Compound, Case, Method, "Interatomic distance d_P–Ga from the defect P, averaged over 4 adjacent Ga atoms [angstrom]"
GaN (gallium nitride), "phosphorus–arsenic defect pair (P(N)–As(N)), C1-symmetric defect with net charge +1", PBEsol at r2SCAN's lattice, 2.230